First-principles data

With r2SCAN, we obtain for Fe13Co2Ni (P4/mmm) a density of states N(E) averaged over approximately EF ± 0.4 eV of 0.479 states/eV per atom, a spin polarisation of the electronic states near the Fermi level of -44.49 % and a largest single-site spin moment (m_max) of 2.886 μ_B.
With r2SCAN, we obtain for Ru₂Zn₁₁In (P1) (closely spaced impurity pair) a density of states N(E) averaged over approximately EF ± 0.4 eV of 0.353 states/eV per atom and a defect–defect interaction energy (negative if attractive) of 0.041 eV.
Calculations on a neutral missing zirconium atom (17-fold site) in Zr₅Si₃N (P-31m) (54 atoms/cell) with r²SCAN+SOC yield a density of states N(E) averaged over approximately EF ± 0.4 eV of 0.421 states/eV per atom.
With r²SCAN+rVV10, we obtain for an aluminum atom occupying an indium lattice site in Y₆FeIn₂ (P-62m) (1/6 substitution) a density of states N(E) averaged over approximately EF ± 0.4 eV of 0.823 states/eV per atom, a spin polarisation of the electronic states near the Fermi level of 24.73 %, a total spin magnetic moment of the cell of 4.035 μ_B and a largest single-site spin moment (m_max) of 2.647 μ_B.
Calculations on SrCaRhAgN (Pmmm) with optB86b-vdW yield a density of states N(E) averaged over approximately EF ± 0.4 eV of 0.390 states/eV per atom.
With optB88-vdW, we obtain for a gallium atom occupying a silicon lattice site (site 4 of 5) in Ta₃Si₅C₈ (Pm) (1/10 substitution) a density of states N(E) averaged over approximately EF ± 0.4 eV of 0.358 states/eV per atom.
With r²SCAN+SOC, we obtain for Ti₂RhGa₃ (P6₃/mmc) a density of states N(E) averaged over approximately EF ± 0.4 eV of 0.547 states/eV per atom.
Calculations on Ta substituting for In in Pd3In (Pm-3m) (1 in 8) with r2SCAN yield a density of states N(E) averaged over approximately EF ± 0.4 eV of 0.588 states/eV per atom.
With HSEsol, we obtain for a neutral missing lead atom in La₅Pb₃S (P6₃/mcm) (36 atoms/cell) a density of states N(E) averaged over approximately EF ± 0.4 eV of 0.637 states/eV per atom.
With PBEsol, we obtain for a silicon atom occupying a germanium lattice site in Sc₃NiGa₃Ge₂ (P31m) (1/6 substitution) a density of states N(E) averaged over approximately EF ± 0.4 eV of 0.473 states/eV per atom.
With PBEsol, we obtain for a platinum atom occupying a rhodium lattice site in NbRh (P4/mmm) (1/16 substitution) a density of states N(E) averaged over approximately EF ± 0.4 eV of 0.843 states/eV per atom.
With HISS, we obtain for LaYFe₂CSi₂ (Cm) a density of states N(E) averaged over approximately EF ± 0.4 eV of 0.265 states/eV per atom and a ΔH_mix relative to Y₂Fe₂CSi₂ (C2/m) and La₂Fe₂CSi₂ (C2/m) of 29.60 meV/atom.